Calculated properties

BaSn2Te3 in P-1, (010) surface, 7.0 Å film by PBEsol → mean nearest-neighbor separation 2.893 angstrom, z<sub>max</sub> − z<sub>min</sub> of the slab's atomic positions 5.073 angstrom, closest atom–atom distance 2.736 angstrom
CoPd<sub>3</sub>Ni<sub>4</sub> in No. 139, (100) facet, t<sub>film</sub> = 7.4 Å by PBEsol → work function Φ 5.0 eV
GaB4P5 in R3m, Al substituting for Ga, 1 in 4 by HSE06 → substitution energy -0.4 eV
Hf<sub>4</sub>ZnInC<sub>2</sub> in No. 187, (11-20) facet, t<sub>film</sub> = 4.9 Å by r²SCAN → E<sub>surf</sub> 2.3 J m⁻²